Simulation summary

When Ga6TeSe5 (Cm) is calculated with SevenNet-l3i5+D3(BJ) (machine-learned potential) (remark: without LO-TO splitting), the highest optical phonon frequency at Γ is 277 cm-1.
We ran MACE-MPA-0+D3(BJ) (machine-learned potential) on BaSrZr2O6 (I-42m) (remark: without LO-TO splitting) and found that its highest optical phonon frequency at Γ is 763 cm-1.
When ZrTaCN (P3m1) is calculated with MACE-MPA-0 (machine-learned potential) (remark: without LO-TO splitting), the highest optical phonon frequency at Γ is 642 cm-1.
When Sc4InN5 (C2/m) is calculated with PET-OMAD-S (machine-learned potential) (remark: without LO-TO splitting), the highest optical phonon frequency at Γ is 596 cm-1.
We ran DFT-PBEsol on BaSrRh4Ge4 (C2/m) (remark: without LO-TO splitting) and found that its highest optical phonon frequency at Γ is 263 cm-1.
We ran DFT-PBE on InGaNAs (P3m1) (remark: without LO-TO splitting) and found that its highest optical phonon frequency at Γ is 466 cm-1.
When CrGeTe2 (Pnnm) is calculated with PET-OMat-S (machine-learned potential) (remark: without LO-TO splitting), the highest optical phonon frequency at Γ is 181 cm-1.
When SrPd2BiP (I4mm) is calculated with DFT-PBEsol (remark: without LO-TO splitting), the highest optical phonon frequency at Γ is 258 cm-1.
We ran DFT-PBEsol on K3Na2Cl5 (Immm) (remark: without LO-TO splitting) and found that its highest optical phonon frequency at Γ is 203 cm-1.
We ran MACE-MPA-0 (machine-learned potential) on ZrTiSi2 (P21/m) (remark: without LO-TO splitting) and found that its highest optical phonon frequency at Γ is 376 cm-1.
When AgAuSSe (R3m) is calculated with PET-OMat-S (machine-learned potential) (remark: without LO-TO splitting), the highest optical phonon frequency at Γ is 254 cm-1.
We ran EAM (force field) on PdNiAl3 (P3m1) (remark: without LO-TO splitting) and found that its highest optical phonon frequency at Γ is 311 cm-1.